LDA run on ZrVSi2O7 in C2, no spin (remark: doubtful: it includes the strain energy of another functional's geometry) finished: relative energy vs. FM start = 590.3 meV per V atom
r2SCAN+rVV10 run on VPt2SSe5 in P3m1, no spin (remark: doubtful: it includes the strain energy of another functional's geometry) finished: relative energy vs. FM start = 413.3 meV per V atom
vdW-DF2 run on V2Pt2Se7Te in P3m1, trigonal, no spin (remark: doubtful: it includes the strain energy of another functional's geometry) finished: relative energy vs. FM start = 307.7 meV per V atom
SOGGA run on KV2Br6 in P-31m, no spin (remark: doubtful: it includes the strain energy of another functional's geometry) finished: relative energy vs. FM start = 826.5 meV per V atom
r2SCAN+D3(BJ) run on HfVSn2S8 in P3m1, trigonal, spins alternating (0001) planes (remark: doubtful: it includes the strain energy of another functional's geometry) finished: relative energy vs. FM start = -0.42 meV per V atom
LDA run on VSn2PtS8 in P-3m1, no spin (remark: doubtful: it includes the strain energy of another functional's geometry) finished: relative energy vs. FM start = 109.0 meV per V atom
vdW-DF-cx run on K2VBr6 in Fm-3m, cubic, spins alternating (001) planes (remark: doubtful: it includes the strain energy of another functional's geometry) finished: relative energy vs. FM start = 28.99 meV per V atom
BLYP run on TaNbV2O6 in R3, rhombohedral, no spin (remark: doubtful: it includes the strain energy of another functional's geometry) finished: relative energy vs. FM start = 464.4 meV per V atom